crystal; symmetry; case; theory; result; experiment
Sr2ZnI6; P-1; -; r2SCAN meta-GGA; "density 4.02 g/cm³; energy above competing phases 15 meV/atom; cohesive energy 2.93 eV/atom"; -
FeScTaO5; Cc; -; r²SCAN+U; "density 6.61 g/cm³; energy above competing phases 58 meV/atom"; -
Ir2O3F; P-1; -; r2SCAN meta-GGA; "density 11.33 g/cm³; energy above competing phases 67 meV/atom; states at Fermi level 0.34 per eV per atom"; -
AgTaSb2S6; P21; -; r²SCAN+rVV10; "density 5.27 g/cm³; energy above competing phases 68 meV/atom; cohesive energy 4.05 eV/atom"; -
Al2HfSe5; P2_1/m; -; r²SCAN+rVV10; "density 5.17 g/cm³; energy above competing phases 61 meV/atom; cohesive energy 4.60 eV/atom"; -
Na2Ti8RuVO22; P1; -; r²SCAN+U; "density 4.18 g/cm³; energy above competing phases 118 meV/atom"; -
MnIr2B; R3m; -; r2SCAN meta-GGA; "density 15.07 g/cm³; energy above competing phases 55 meV/atom; cohesive energy 6.25 eV/atom; states at Fermi level 0.38 per eV per atom"; -
Mn5NiSi6; P21; -; r2SCAN meta-GGA; "density 5.98 g/cm³; energy above competing phases 20 meV/atom; cohesive energy 4.41 eV/atom; states at Fermi level 0.36 per eV per atom"; -
PtInSi2; P2_1/c; -; r2SCAN meta-GGA; "density 8.32 g/cm³; energy above competing phases 115 meV/atom; cohesive energy 4.64 eV/atom; states at Fermi level 0.26 per eV per atom"; -
KNa3Cd2Bi2O; Immm; -; r²SCAN+rVV10; "density 5.78 g/cm³; cohesive energy 2.33 eV/atom; states at Fermi level 0.05 per eV per atom"; -
ZrF4; P-1; without spin polarization; r²SCAN+rVV10; "density 4.01 g/cm³; cohesive energy 5.89 eV/atom"; "ZrF4 (C2/c): cohesive energy = 5.85 eV per atom (heats of formation); ZrF4 (monoclinic, C2/c): density = 4.6 g/cm³ (single crystal)"
NaCuIn2Te4; I-4; -; r²SCAN+rVV10; "density 5.14 g/cm³; energy above competing phases 49 meV/atom; cohesive energy 3.05 eV/atom"; -
Li2MgTi3Sb2Te3; R3m; -; r2SCAN meta-GGA; "density 5.22 g/cm³; energy above competing phases 101 meV/atom; cohesive energy 3.58 eV/atom; states at Fermi level 0.11 per eV per atom"; -
CoGaSb2; P2_1; -; r²SCAN+rVV10; "density 7.44 g/cm³; energy above competing phases 127 meV/atom; cohesive energy 3.46 eV/atom; states at Fermi level 0.21 per eV per atom"; -
Nb3TcO10; C2/m; -; r2SCAN meta-GGA; "density 4.54 g/cm³; cohesive energy 6.36 eV/atom"; -
NaCl-type CaSe; -; -; r2SCAN meta-GGA; "density 3.78 g/cm³; cohesive energy 4.63 eV/atom"; density = 3.82 g/cm³, cohesive energy = 185 kcal/mol
NiWSiO6; P2; -; r²SCAN+U; "density 5.72 g/cm³; energy above competing phases 35 meV/atom"; -
Ni3GeS5; P-3m1; -; r²SCAN+rVV10; "density 4.63 g/cm³; energy above competing phases 24 meV/atom; cohesive energy 4.25 eV/atom"; -
ScAlP; Immm; -; r²SCAN+rVV10; "density 3.18 g/cm³; energy above competing phases 45 meV/atom; cohesive energy 4.93 eV/atom; states at Fermi level 0.20 per eV per atom"; -
BiInTe2; R-3m; -; r²SCAN+rVV10; "density 7.33 g/cm³; energy above competing phases 46 meV/atom; cohesive energy 2.84 eV/atom"; -
Bi2CrSbS6; P2_1/m; -; r²SCAN+rVV10; "density 5.52 g/cm³; energy above competing phases 35 meV/atom; cohesive energy 3.56 eV/atom"; -
Cs2Ag2ZnBi2; C2/m; -; r2SCAN meta-GGA; "density 5.58 g/cm³; cohesive energy 2.11 eV/atom"; -
Nb3Ge5; Immm; without spin polarization; r2SCAN meta-GGA; "density 7.97 g/cm³; cohesive energy 5.13 eV/atom; states at Fermi level 0.332 per eV per atom"; -
BiGaO3; Amm2; -; r2SCAN meta-GGA; "density 7.89 g/cm³; cohesive energy 4.38 eV/atom"; -
ZnGeO2; R3m; -; r2SCAN meta-GGA; "density 5.51 g/cm³; energy above competing phases 307 meV/atom; cohesive energy 3.99 eV/atom"; -
Zr2MoN3; Cmcm; -; r2SCAN meta-GGA; "density 7.84 g/cm³; cohesive energy 6.61 eV/atom; states at Fermi level 0.112 per eV per atom"; -
TiMoSi2; P4/nmm; -; r2SCAN meta-GGA; "density 5.79 g/cm³; energy above competing phases 209 meV/atom; cohesive energy 5.35 eV/atom; states at Fermi level 0.46 per eV per atom"; -
VRu2Ir; Cmcm; -; r2SCAN meta-GGA; "density 13.63 g/cm³; energy above competing phases 13 meV/atom; cohesive energy 6.40 eV/atom; states at Fermi level 0.86 per eV per atom"; -
AgCuRhTiO4; C2/m; -; r²SCAN+U; "density 6.99 g/cm³; energy above competing phases 95 meV/atom; states at Fermi level 0.20 per eV per atom"; -
Nd2PdPb; I4/mcm; -; r2SCAN meta-GGA; "density 8.90 g/cm³; energy above competing phases 72 meV/atom; states at Fermi level 0.70 per eV per atom"; -
GeRu2O6; P-421m; -; r2SCAN meta-GGA; "density 6.76 g/cm³; energy above competing phases 5 meV/atom; cohesive energy 5.12 eV/atom; states at Fermi level 0.24 per eV per atom"; -
NiPd5P; P4/mmm; -; r2SCAN meta-GGA; "density 10.12 g/cm³; energy above competing phases 44 meV/atom; cohesive energy 4.35 eV/atom; states at Fermi level 0.37 per eV per atom"; -